DFT results

| Crystal | Case | Theory | Remark | Core-level In 3d binding-energy shift (relative to its element's mean in the defect-free film) [eV] |
|---|---|---|---|---|
| amorphous InGaZnO4 (cooled at 3 K/ps) | In atom (neighbours O at 2.03, 2.19, 2.24, 2.26, 2.29 and 2.30 Å; nearest metal Zn at 3.21 Å; 2.68 Å from the defect) at interstitial H (charge +1; as a hydroxyl; nearest metals Ga at 2.5 Å, Ga at 2.6 Å, In at 2.6 Å, In at 2.7 Å and In at 2.7 Å) | r2SCAN ΔSCF | not checked against measurements; a learned potential made the glass; without the cell's charged background, about 0.2 eV higher per unit of positive charge | 0.26 |